DFT results

Crystal, Symmetry, System, Theory, Remark, Result
In3SnGe2Sb3, "R3, no. 146", -, HSE06, -, atomic volume 27.3 Å3/atom
Be2Si2PAs3, C2, -, HSE06, -, formation energy per atom -0.34 eV/atom
cubic antiperovskite Sr3SnO, -, -, HISS, -, computed energy band gap 0.35 eV
Al2Ga2PAsSb2, "Amm2, no. 38", -, HSE06, -, computed energy band gap 0.91 eV
Y3LuB4, "Cm, no. 8", "+1.6% biaxial strain in the (001) plane, other dimensions held", PBEsol, -, softest optical mode frequency at q = 0 (negative if unstable) 114.3 cm-1
TiMoS2Te2, "P3m1, no. 156", -, vdW-DF-cx, -, computed energy band gap 0.00 eV
Ga2Al2PSb3, "Fmm2, no. 42", -, revPBE0+SOC, -, "speed of sound (shear waves, polycrystal) 2.881 km/s; elastic Debye temperature θ_D 317.2 K"
B2 RhAl, Pm-3m, "-3% biaxial strain in the (110) plane, other dimensions held", HSE03, -, softest optical mode frequency at q = 0 (negative if unstable) 299.3 cm-1
Ra2LaPO6, "Fm-3m, no. 225", -, PBEsol, doubtful, harmonic mean of the directional hole effective masses 2.027 m_0
AlB2N2P, "I-4m2, no. 119", -1.5% uniaxial strain along [110], HSE06, -, computed lowest direct bandgap 2.270 eV
Au2HgSiS3Te, Cm, +0.75% biaxial strain in the (001) plane, r2SCAN, -, a 9.187 angstrom; b lattice parameter 7.781 angstrom; cell parameter along the c axis 7.167 angstrom; mass per unit volume 6.886 g/cm3; mean nearest-neighbor separation 2.307 angstrom; shortest bond length from Te to its first coordination sphere 2.556 angstrom
RbZnP, "P4/nmm, no. 129", on the lattice of KZnP, HSE06, -, computed lowest direct bandgap 0.816 eV